Co(0001) on lithium niobate-type LiNbO$_3$(11$\bar{2}$0); r²SCAN+rVV10; interfacial distance: 1.47 Å
In0.5625Ga0.4375As0.9375P0.0625/In0.25Al0.75As on InP(001); HSE06 + SOC; conduction band offset (In$_{0.25}$Al$_{0.75}$As relative to In$_{0.5625}$Ga$_{0.4375}$As$_{0.9375}$P$_{0.0625}$): 0.802 eV; valence band offset (In$_{0.5625}$Ga$_{0.4375}$As$_{0.9375}$P$_{0.0625}$ relative to In$_{0.25}$Al$_{0.75}$As): 0.292 eV; calculated bandgap of In$_{0.5625}$Ga$_{0.4375}$As$_{0.9375}$P$_{0.0625}$: 0.659 eV; calculated bandgap of In$_{0.25}$Al$_{0.75}$As: 1.75 eV
P-3m1 TiTe2(0001) on F-43m ZnS(111)A; r²SCAN+rVV10 with HSE06 band edges (remark: this method failed a lab check: a barrier's change between two metals on one substrate); n-type barrier height: 2.85 eV; p-type barrier height: 0.558 eV
TiN(100)/ML SnSe junction; r²SCAN+rVV10 with HSE06 band edges (remark: the sheet didn't stay whole; this method failed a lab check: a barrier's change between two contacts, against spectra); n-type barrier height: 0.0389 eV; p-type barrier height: 1.51 eV
PdCoO$_2$(01$\bar{1}$5) (R$\bar{3}$m)/In$_2$O$_3$(100) (Ia$\bar{3}$) junction; r²SCAN+rVV10; minimum atom–atom distance between film and substrate: 1.91 Å
BaAgSb(10$\bar{1}$2) (P6$_3$/mmc) with a Se(10$\bar{1}$0) (P3$_1$21) overlayer; r²SCAN+rVV10 with HSE06 band edges; valence band offset (Se relative to BaAgSb): -1.48 eV; conduction band offset (Se relative to BaAgSb): -0.258 eV
SrO(100) (Fm$\bar{3}$m)/AlAs(110) (F$\bar{4}$3m) junction, lattice match 2; r²SCAN+rVV10; interfacial work of separation: 0.705 J/m^2; minimum atom–atom distance between film and substrate: 1.76 Å; interface dipole barrier: -2.23 eV
BaCu on amorphous SiO2; r2SCAN (remark: a learned potential made the glass); effective work function (EWF): 2.96 eV; separated-electrode WF: 2.29 eV; unrelaxed interfacial separation energy per unit area: 2.60 J/m^2